Simulation summary

CuInSiTe4 [I-4] by r2SCAN+rVV10 → density 5.51 g/cm³, energy above competing phases 18 meV/atom, cohesive energy 3.31 eV/atom